Crystal, Case, Theory, Magnetic moment summed over the atomic spheres of the SiBr at 9.59 fs [μ_B], Magnetic moment summed over the atomic spheres of the SiBr at 19.66 fs [μ_B], Magnetic moment summed over the atomic spheres of the SiBr at 30.09 fs [μ_B], Magnetic moment summed over the atomic spheres of the SiBr at 42.84 fs [μ_B], Magnetic moment summed over the atomic spheres of the SiBr at 54.34 fs [μ_B], Magnetic moment summed over the atomic spheres of the SiBr at 66.46 fs [μ_B]
"initially bare Si(100), with buckled dimers (p(2×2)), then modified (added Br: 6.8 per nm²)", "recoil ejection of SiBr from the surface, kick along the outward normal to the group SiBr as a whole, which has 3 Si-Si bonds to the surface and whose Si lies 2.10 Å below the highest atom, 1.18 nm² cell at 0 K, one trajectory after a recoil of 16.57 eV", r2SCAN molecular dynamics, 0.00, 0.00, 0.00, 0.22, 0.14, 0.12